First-principles data

At the HISS level, In$_{8}$Bi$_{4}$Se$_{3}$S (C222) (remark: doubtful: the cell and its end members may not have kept one structure) shows an energy of mixing from In2BiSe and In2BiS in the I41/amd structure of 1.640 meV/atom.